Computed values

When a B–F defect pair (B(C)–F(i)) in 4H-SiC (4H polytype, charge -1, spin 1/2, on the quasi-cubic site of C, about Cs symmetry, nucleus: C with 4 Si at 1.87 to 1.89 Å, 3.02 Å from the atom with the most spin, mean of 2 alike) is calculated with r2SCAN on HSE06 geometries (remark: this charge is never the stable one), the Voronoi atomic spin population ρ is 0.032 electrons. We ran HSE06 on r2SCAN geometries on an O atom (bonded to 1 Ga and 2 Zn; to 1 In, 1 Ga and 2 Zn without the defect; 3.49 Å from the defect) at interstitial H (charge -1; as a hydroxyl; nearest metals Zn at 2.3 Å, Zn at 2.4 Å, Ga at 2.6 Å, Zn at 2.6 Å and In at 3.0 Å) in amorphous In-Ga-Zn oxide (In:Ga:Zn = 1:3:6) (remark: such values missed their lab check; a learned potential made the glass; metals trap two of the electrons, and in HSE06 such forms are almost never as stable as charge +1; includes a lasting rearrangement of the glass) and found that its ¹⁷O quadrupole coupling constant (C_Q) is 4.64 MHz. When the gas-phase dissociation La(iPr-fmd)3 → La(iPr-fmd)2 + iPr-fmd (iPr-fmd: N,N'-diisopropylformamidinato) is calculated with r2SCAN-D4//ωB97X-D3(BJ) (remark: not checked against measurements), the bond dissociation energy D_0 is 4.66 eV. When the reaction PH2* → PH* + H* (decomposition of an adsorbed fragment; the group's H moves to a surface Si atom that is three or more bonds from its site, and its P atom bonds to a surface Si atom that is bonded to its site) at two neighbouring rebonded atoms at a step's foot (Si-PH2 and Si-H) on otherwise clean Si(001)-2×1 with rebonded SB steps (4.73 nm² cell) is calculated with r2SCAN+rVV10 (remark: a bare dimer is flat rather than buckled in some state; the steps were kept buckled, though a level form with spins is lower in some methods), the interatomic distance of the newly created H-Si bond in the reaction product is 1.49 Å and the interatomic distance of the newly created P-Si bond in the reaction product is 2.28 Å. We ran RPBE//rev-vdW-DF2 on the elementary step Ru(CO)4* ⟶ Ru(CO)3* + CO* on RuAl(100) (Al termination) precovered with 5.6 CH3/nm² (1.07 nm² surface supercell) (remark: the layer rearranges into a higher form than its reference, and a lower one may exist; the reactant is unbound in this method, so this means little) and found that its activation barrier relative to the adsorbed reactant is 0.09 eV. When the aqueous cleavage of the Si-O bond of Si(OH)3-OB(OH)2 (a cluster model of borosilicate glass) by two HF (3 further explicit waters, etchant at 1 mol/L, its parts already together, associative path) is calculated with ωB97M-V/SMD//B3LYP-D4 (remark: this method missed its lab check), the relative Gibbs energy of the pre-reactive complex (25 °C, separated reactants as zero) is 22.5 kJ/mol, the Gibbs free energy of the first transition state (Si-F bond formation and 3 H transfers) relative to the separated reactants at 25 °C is 58.3 kJ/mol, the Gibbs free energy of the first intermediate (adduct) relative to the separated reactants at 25 °C is 34.8 kJ/mol, the Gibbs energy ΔG of the 2nd intermediate (addition complex) relative to the infinitely separated reactants at 25 °C is 29.3 kJ/mol, the Gibbs free energy change from the isolated reactants to transition state 3 (silicon–oxygen bond scission) at 25 °C is 36.1 kJ/mol and the product-complex free energy at 25 °C, referenced to the free reactants is 8.2 kJ/mol. We ran r2SCAN on an O atom (bonded to 4 Zn; 2.68 Å from the defect) at interstitial H (charge +1; as a hydroxyl; nearest metals Zn at 2.3 Å, Zn at 2.5 Å, Ga at 2.6 Å, Zn at 2.8 Å and Zn at 2.9 Å) in Ga-Zn-O in the amorphous phase (Ga:Zn at. ratio 1:2) (remark: not checked against measurements; a learned potential made the glass; without the cell's charged background, about 0.2 eV higher per unit of positive charge; with the core hole its sign may differ) and found that its O 1s XPS binding energy shift (initial-state approximation) referenced to the mean of all O sites in the defect-free film is -0.45 eV and its initial-state O 1s core-level shift (CLS) from the same atom's binding energy in the pristine structure is 0.25 eV. We ran rev-vdW-DF2 on an ordered monolayer of the phosphonic acid C12H27O3P (R-PO(OH)2 → RPO3H* + H*, R = dodecyl, H* on a surface anion) on bare rutile GeO2(110) (3-molecule cell, 4.2 molecules/nm²) (remark: this kind of calculation missed its lab check; sensitive to the slab's thickness; such tilts were far too large; not every molecule is bonded to the surface; a proton has passed between the heads, so the equation gives their average form) and found that its average tilt of the tails away from the perpendicular to the surface is 39.7 deg. We ran DLPNO-CCSD(T)/CBS//B3LYP-D4 plus ωB97M-V/SMD solvation on the aqueous reaction SiF3(N(CH3)2) + H3PO4 → CH3(NHCH3) + SiF3(OP(O)(OH)2) (non-ionized species at 1 mol·L⁻¹ in pure water, solvent not modeled explicitly) (remark: checked against only a few measurements) and found that its Gibbs free energy of reaction at 25 °C is -26.6 kJ/mol. We ran B3LYP-D4/C-PCM on the aqueous cleavage of the Si-N bond of Si(NHSiH3)(OH)2-NHSiH3 (a cluster model of silicon nitride) by H3PO4 with H3O⁺ (3 further explicit waters, etchant at 1 mol/L, its parts already together, associative path) (remark: this method missed its lab check; ωB97M-V's Si-N barriers are far below those from measured etch rates) and found that its G(top) − G(bottom) at 25 °C for the two points that set the ωB97M-V barrier is 18.4 kJ/mol. When vacancy-mediated Ta diffusion in Ru2Al3 (I4/mmm, no. 139) (substitutional on the Al site, paired with V_Al) is calculated with r2SCAN (remark: this method missed its lab check; a lower, disordered structure isn't counted), the Q at fixed vacancy concentration is 1.46 eV. We ran PBEsol on r2SCAN+rVV10 geometries on rutile TiO2 with 1 Bi for Ti and 1 interstitial H in 16 formula units (lowest arrangement found, stress-free, space group P1, the ideal rutile cell's axes a ≤ b) (remark: not checked against measurements; the rutile cell can't hold a distortion that may lower it) and found that its average BEC of Ti along a is 6.04 e, its avg. Ti Born effective charge (BEC, bb component) is 6.13 e, its average Born effective charge of Ti along the c axis is 7.29 e, its average BEC of Bi along a is 4.87 e, its avg. Bi Born effective charge (BEC, bb component) is 4.96 e and its average Born effective charge of Bi along the c axis is 6.09 e. We ran PBEsol on the band of the rock of CH3 bonded to N (mixed with the antisymmetric N-C stretch of CH3 bonded to N; the 3rd highest in wavenumber of 3 such; one mode per cell) at the reacting site after the step O-SiMe3* + Sn(NMe2)4 → O-Sn(NMe2)3* + SiMe3(NMe2) (earlier: SiMe3(NMe2) binds at O-H and loses NMe2 as HNMe2) on hydroxylated (101) face of α-cristobalite SiO2 with 4.9 OH nm⁻² present as single silanols (1.6 nm² supercell) (remark: such values missed their lab check in r2SCAN+rVV10; the product may have lower forms) and found that its vibrational frequency in the harmonic approximation is 1028 cm⁻¹. When an Mn-atom interstitial in amorphous SiCN:H film material with hydrogen concentration of 39 at.% (in charge state +3, EF = (E_VBM + E_CBM)/2, averaged over the most favourable site per cell) is calculated with r2SCAN+rVV10 on r2SCAN geometries (remark: not checked against measurements; the glass is a bond-switching model; charge or spin leaves the guest in some cells; the glass settled further in some cells), the E_sol (ref. bulk Mn) is 5.82 eV and the formation energy with μ_Mn set to the energy of an isolated Mn atom is 2.37 eV. We ran r2SCAN+rVV10 on the reaction Si-O + NH3 → Si-NH2 + H-O of one molecule with one Si-O bond in amorphous TiSi2O6 network (post-reaction structure for a 1.63 Å scissile bond chosen as representative, where the attacked silicon had 4 O ligands and the leaving oxygen bound 2 Si at 126° to the bond) (remark: a learned potential made the glass; other bonds change too) and found that its Bader charge on the attacked Si atom is 3.21 e, its Bader charge q(O) of the leaving atom is -1.45 e, its Bader charge on the N atom of the molecule is -1.57 e and its Bader charge q(H) of the transferred atom is 0.64 e. When near-interface N_O in an a-HfO2/a-In3GaZn2O8 stack (at a depth of 6.4 Å in amorphous In3GaZn2O8 from interface 1, with 1 Ga, 2 In and 1 Zn nearest neighbors) is calculated with HSE06 (remark: one site in one model; includes a wider rearrangement of the stack; not converged with the cell's size; its depth differs with its charge; this method missed its lab check; includes rebonding), the optical (vertical) transition level ε_opt(+5→+4) with respect to the valence band maximum of amorphous In3GaZn2O8 is 2.52 eV, the E(q = +4, geometry of q = +5) − E(q = +4, relaxed geometry) is 1.45 eV, the optical (vertical) transition level ε_opt(+4→+5) with respect to the valence band maximum of amorphous In3GaZn2O8 is -0.16 eV, the E(q = +5, geometry of q = +4) − E(q = +5, relaxed geometry) is 1.23 eV and the mass-weighted structural difference between the equilibrium geometries in charge states +5 and +4 is 5.0 amu^½ Å.